First-principles data

compound	functional	remark	decadic logarithm of the forward rate coefficient in s⁻¹ at 200 °C	decadic logarithm of the forward rate coefficient in s⁻¹ at 300 °C	decadic logarithm of the forward rate coefficient in s⁻¹ at 400 °C	common logarithm of the rate constant of the back reaction in s⁻¹ per site, at 300 °C and unit coverages
CHCHCCO(ads) → CHCHC(ads) + CO(ads) on Ir(100)	harmonic transition-state theory on r²SCAN+rVV10//rev-vdW-DF2	the same calculation in rev-vdW-DF2 missed its lab check on barriers	9.2	10.0	10.5	2.4